formula & symmetry & functional & remark & formation enthalpy [eV/atom] \\
\hline
Ti6C5S & C2/m & mBEEF & doubtful: it includes the strain energy of another functional's geometry & -0.98 \\
orthorhombic HfNa$_{2}$Cs$_{2}$Se$_{4}$ & C222 & r2SCAN+rVV10 & doubtful: it includes the strain energy of another functional's geometry & -1.47 \\
trigonal ordered W$_{0.5}$Mo$_{0.5}$Se$_{0.75}$Te$_{1.25}$ & P3m1 & rev-vdW-DF2 & - & -0.30 \\
Mg3TeSe2 & Immm & SevenNet-l3i5 (machine-learned potential) & - & -1.06 \\